Calculated properties

Crystal  Symmetry  Method  ΔE_ads(CO) at the r²SCAN level [eV]
tetragonal HfTaN (001) surface  P4/nmm, No. 129  r2SCAN  -0.977